When NiAl(110) / TaN(0001) (WC type, Ta-terminated) coincidence interface containing interstitial B (lowest-energy interstitial position, area per solute 1.51 nm², commensurate at 13:20 surface cells, twist angle of 16.1°, in-plane strains of 1.5% and -0.6% in TaN) is calculated with r2SCAN meta-GGA (remark: not checked against measurements; an idealized interface, with no sites tried inside the TaN), the segregation energy from an interstitial site in bulk NiAl (negative if bound) is -3.33 eV.

We ran RPBE//rev-vdW-DF2 on the CH$_3$C(CH$_2$)O adsorbate on Mo(110) (remark: the same calculation in rev-vdW-DF2 missed its lab check) and found that its formation energy (against CH4(g), H2O(g) and H2(g)) is 2.51 eV.

We ran r2SCAN-D4//ωB97X-D3(BJ) on gaseous WF2Cl⁺ (triplet, cation of: chlorodifluorotungsten) (remark: the singlet is spin-contaminated, so the true gap may differ much; a ground state's spin is unsure) and found that its electronic energy of the singlet relative to the triplet is 0.05 eV.

We ran r2SCAN+rVV10 on the band of the S-H stretch of SH bonded to Ge (4 modes per cell) on SH/H-terminated Ge(100)-(2×1) (one of each per dimer, all SH on the same side of the dimer row) (computational cell 1.3 nm² in area) (remark: not checked against measurements; this method's intensities are noisy on Si and Ge, and weak ones by twofold or more) and found that its infrared intensity (per cell, field normal to the surface) is 0.4 km/mol.

When the decomposition of surface-bound CH$_3$CH$_2$CHC to surface-bound CH$_2$CH$_2$CHC and hydrogen adatom on Ir(211) is calculated with r2SCAN+rVV10//rev-vdW-DF2 (remark: the same calculation in rev-vdW-DF2 missed its lab check), the activation barrier from the adsorbed reactant is 0.33 eV.

When the aqueous cleavage of the Si-O bond of Si(OSi(OH)3)2(OH)-OSi(OH)3 (a cluster model of SiO2) by HF with H3O⁺ (extra explicit H2O: 3, etchant: 1 mol/L, preassociated, mechanism: associative) is calculated with LC-ωPBE-D3(BJ)/SMD//B3LYP-D4 (remark: this method missed its lab check; the change with temperature is unreliable), the log10 of the Eyring rate per bond in s⁻¹ (80 °C, 1 mol/L of preassociated etchant) is 0.8.

We ran DFT-LDA on Be-Zr co-doped wurtzite GaN with 16.7% Be and 16.7% Zr on the cation sites (σ = 0, single SQS configuration, Ga$_{32}$Be$_8$Zr$_8$N$_{48}$) (remark: not checked against measurements) and found that its lattice constant a is 3.181 Å and its lattice constant c is 5.034 Å.

When [MoCl$_3$(OH)(H$_2$O)$_2$]⁻ dissolved in water (octahedral coordination, spin quartet) is calculated with ωB97M-V/SMD//B3LYP-D4 with 12 explicit outer waters, the total intrinsic atomic orbital charge on the outer waters is -0.06 e.

When a surface Ni atom (bonded to 6 Al and 4 Ni, and to In of the adsorbate; 0.2 Å below the adsorbate-free surface's top heavy atom) beside intact adsorbed InCl3 on clean (110) surface of NiAl (surface concentration Γ = 1.08 nm⁻²) is calculated with PBEsol ΔSCF on r2SCAN+rVV10 geometries (remark: its lab check passed, but had no case like this), the core-level Ni 2p3/2 binding energy (from the Fermi level, calibrated to one measured line) is 853.01 eV and the core-level Ni 2p3/2 binding-energy shift (relative to the substrate's own line) is 0.14 eV.

When a Zn atom (bonded to 4 O; 3.07 Å from the defect) at interstitial H (charge -1; as H on metal; nearest metals Zn at 1.7 Å, In at 2.0 Å, Zn at 2.5 Å, Ga at 3.1 Å and Zn at 3.1 Å) in a-In–Ga–Zn–O with cation ratio In:Ga:Zn = 1:1:2 is calculated with r2SCAN meta-GGA (remark: not checked against measurements; a learned potential made the glass; usually not the lowest form at this charge; without the cell's charged background, about 0.2 eV higher per unit of positive charge; with the core hole its sign may differ), the initial-state Zn 1s binding-energy shift (relative to its element's mean in the defect-free film) is 0.03 eV and the initial-state Zn 1s binding-energy shift (relative to the same atom without the defect) is 0.01 eV.

We ran r2SCAN ΔSCF on r2SCAN+rVV10 geometries on an Al atom (bonded to 2 C, and to O and Ru of the surface) of intact adsorbed AlMe3 on Ru(0001) with one hcp-bound O atom per four top-layer Ru atoms (2×2 periodicity) (surface concentration Γ = 0.99 nm⁻²) (remark: not checked against measurements; partly dissociated, with a bond stretched by over 18%; at best metastable, as a reacted form is lower) and found that its core-level Al 2p3/2 binding-energy shift (relative to Al bonded to 3 C in gaseous AlMe3, after adding the adsorbate-free surface's work function) is -0.72 eV, its initial-state part of the Al 2p3/2 shift (relative to Al bonded to 3 C in gaseous AlMe3, after adding the adsorbate-free surface's work function) is 2.05 eV and its final-state (screening) part of the Al 2p3/2 shift (relative to Al bonded to 3 C in gaseous AlMe3, after adding the adsorbate-free surface's work function) is -2.77 eV.

When the point defect $\mathrm{Al_{Ta}}$ in tantalum heminitride (Ta$_2$N) (space group P$\bar{3}$1m) is calculated with RPBE on r2SCAN geometries (remark: not checked against measurements), the solution energy (against bulk Al and bulk Ta) is 1.28 eV.

We ran LAK on r2SCAN geometries on a Zn atom (neighbours O at 1.96, 1.96, 2.11 and 2.28 Å; nearest metal Zn at 2.74 Å; 1.66 Å from the defect) at an O vacancy (charge +1; the missing O was bonded to 1 In, 1 Ga and 1 Zn; nearest metals Zn at 1.7 Å, Ga at 1.9 Å, In at 2.6 Å, Ga at 3.0 Å and Ga at 3.0 Å) in a-In–Ga–Zn–O with cation ratio In:Ga:Zn = 1:3:2 (remark: a learned potential made the glass; this form is never the stable one in HSE06) and found that its net s spin on the atom (in its PAW sphere) is 0.031 electrons, its net p spin on the atom (in its PAW sphere) is 0.026 electrons and its net d spin on the atom (in its PAW sphere) is 0.008 electrons.

We ran B2GP-PLYP-D3(BJ)//ωB97X-D3(BJ) on gaseous AlBr3 (name: aluminium tribromide) and found that its vertical ionization energy is 10.74 eV and its adiabatic ionization energy is 10.41 eV.

We ran r2SCAN with HSE06 band edges on Fe on Si's site in 4H-SiC (space group P63mc) (on the 2b site with 4 C neighbours at a mean 1.89 Å) (remark: a further charge may be stable; a charge may not be stable; this method missed its lab check) and found that its lowest stable charge is -2 e.

We ran RPBE//r2SCAN+rVV10 on a hydroxylated β-Ga$_2$O$_3$(010) slab with initial terminal and bridging OH densities of 5.8 and 5.8 nm⁻², respectively, and Cl in place of 5.8 OH per nm² (periodic surface cell, 1.37 nm² in area) and found that its shift of the vacuum level from the unmodified surface (against the potential deep in the slab) is 1.34 eV.

We ran ωB97M-V//ωB97X-D3(BJ) on the gas-phase DEA reaction MoHF$_5$ + e⁻ → MoF$_5$ + H⁻ (remark: not checked against measurements) and found that its thermochemical threshold energy at 0 K is 0.29 eV.

When the reaction Zn(NH3)* + 2 F* → Zn vacancy + ZnF2(NH3)(g) at a top Zn atom (originally bonded to 5 F) on ZnF$_2$(110) surface (periodic surface cell, 1.65 nm² in area) is calculated with RPBE//r2SCAN+rVV10 (remark: not checked against measurements), the desorption energy of the etch product is 2.13 eV.

When the point defect $\mathrm{H_{O}}$ in monoclinic hafnium dioxide (space group P2$_1$/c) (threefold O site, charge -1, H relaxed off the site, no free-carrier scattering, 1e20 defects/cm³, axes a < b < c) is calculated with r2SCAN + T-matrix and Boltzmann transport (remark: this method missed its lab check on dopants that give free carriers; the defect's scattering is probably a little low; the change in the bonds probably reaches beyond the atoms calculated; the host's anharmonic force constants fit less well than usual), the lattice thermal conductivity at 300 K (along a) is 10.2 W/(m K), the lattice thermal conductivity at 300 K (along b) is 10.9 W/(m K) and the lattice thermal conductivity at 300 K (perpendicular to a and b) is 8.83 W/(m K).

When the gas-phase reaction RuCl4 → RuCl3 + Cl is calculated with RPBE//PBE0-D3(BJ) (remark: not checked against measurements; a ground state's spin is unsure), the reaction enthalpy at 298 K is 250.9 kJ/mol.

We ran r2SCAN meta-GGA on an O atom (bonded to 2 In, 1 Ga and 1 Zn; 3.39 Å from the defect) at an O vacancy holding two H (charge +2; as one H on metal and a hydroxyl; the missing O was bonded to 2 In and 1 Zn; nearest metals In at 1.9 Å, Zn at 2.3 Å, In at 2.6 Å, Ga at 2.9 Å and Ga at 3.3 Å) in amorphous In-Ga-Zn oxide (In:Ga:Zn = 3:2:1) (remark: such values missed their lab check; a learned potential made the glass) and found that its quadrupole coupling C_Q of ¹⁷O is -1.41 MHz and its field-gradient asymmetry η is 0.58.

We ran LAK on r2SCAN geometries on an O atom (bonded to 2 In, 1 Ga and 1 Zn; 3.01 Å from the defect) at an O vacancy (charge 0; the missing O was bonded to 3 In; nearest metals In at 1.7 Å, In at 1.8 Å, In at 2.1 Å, Zn at 3.1 Å and In at 3.2 Å) in amorphous InGaZnO4 (remark: such values missed their lab check; a learned potential made the glass) and found that its quadrupole coupling C_Q of ¹⁷O is 2.48 MHz.

When the removal of one surface atom as SiCl4(g) on otherwise bare (10$\bar{1}$0) surface of β-Si$_3$N$_4$ with 13.6 Cl adatoms per nm² (periodic surface cell, 1.32 nm² in area) is calculated with HSE06//r2SCAN+rVV10 (remark: not checked against measurements; a rebuilt layer, which a real surface needn't reach; an upper bound), the removal energy (at the easiest site found, with any ligands taken from the surface) is 1.72 eV.

When H/C49-TiSi$_2$(021) (atomic adlayer, Si-terminated substrate, a < c < b) (slab area 1.36 × 10⁻¹⁴ cm² per cell) is calculated with rev-vdW-DF2 (remark: the surface itself rearranges), the work function (22.1 per nm²) is 4.56 eV, the mean Bader charge per adsorbate (22.1 per nm²) is -0.59 e, the work function (23.6 per nm²) is 4.64 eV and the mean Bader charge per adsorbate (23.6 per nm²) is -0.60 e.